{"compound": "Sn on Ga's site near the interface of amorphous SiO2 on amorphous InGaZnO4 (model 2)", "system": "6.3 Å into the amorphous InGaZnO4 from interface 1", "method": "HISS", "remark": "one site in one model; shallow levels aren't counted", "thermodynamically stable charge state for all Fermi levels in the gap of amorphous InGaZnO4 [e]": 1}